{"formula": "orthorhombic intermetallic HfMn2Ga4", "sg": "Immm, orthorhombic", "xc": "SevenNet-0 (machine-learned potential)", "formation energy [eV per atom]": -0.1}
{"formula": "TaMoB", "sg": "Cmcm", "xc": "BEEF-vdW", "remark": "doubtful: it includes the strain energy of another functional's geometry", "formation energy [eV per atom]": -0.6}